Compound	Symmetry	Theory	Calculated bandgap energy [eV]	expt.
Gd2SiO5	P21/c	DFT (r2SCAN)	4.71	band gap = 5.95 eV (monoclinic, single crystal)
SrMgH4	Cmc21	r2SCANh	3.81	-
Li4Ir3Au9	I4/mmm	DFT (r2SCAN)	0.00	-
RbNi2AlO6	P-31m	hybrid DFT (HSE06)	3.30	-
PbScO2F	Cmcm	hybrid DFT (HSE06)	3.49	-
GaI3	P6_3/mmc	HSE06+D3	2.76	-
LiMg2MnO4	C2/c	r2SCAN+U	0.00	-
SrCuSbOSe2	P2_1/m	hybrid DFT (HSE06)	1.90	-
Na3LiCu2S3	P4/nmm	hybrid DFT (HSE06)	1.89	-
KNiF4	Pbam	hybrid DFT (HSE06)	2.55	-
KCaBi	F-43m	hybrid DFT (HSE06)	1.57	-
Ca2AlTaO6	R-3	hybrid DFT (HSE06)	5.82	-
Fr2Rb2V3F10	I4/mmm	r2SCAN+U	3.06	-
NaLuTe2	P6_3/mmc	hybrid DFT (HSE06)	1.70	-
CsBeSbSe3	Cmc2_1	hybrid DFT (HSE06)	1.20	-
Ag2CdSI2	Cmc2_1	HSEsol	2.12	-
NiSe	P4/nmm	DFT (r2SCAN)	0.00	-
La6PdI10	P-1	hybrid DFT (HSE06)	0.25	-
AgBiTeSe	R3m	hybrid DFT (HSE06)	0.77	-
Zr3N3SeCl	R-3m	hybrid DFT (HSE06)	1.50	-
Cs2P2Se6	Immm	hybrid DFT (HSE06)	1.81	-
Y2NCl3	C2/m	DFT-PBE	2.12	-
Cs2AgAuO2	Fmmm	hybrid DFT (HSE06)	2.62	-
RbIn2SbO6	R-3	DFT (r2SCAN)	3.03	-